[HISS] O vacancy with 2 N in place of 2 O beside it near the interface of Al2O3 on cation-terminated In0.5Ga0.5As(001), 0.1 Å into the In0.5Ga0.5As from interface 1, its upper cation-terminated (001) face against Al2O3 (remark: one site in one model; the same calculation in HSE06 missed its lab check): transition level above valence band of In0.5Ga0.5As (0/-1) = 0.71 eV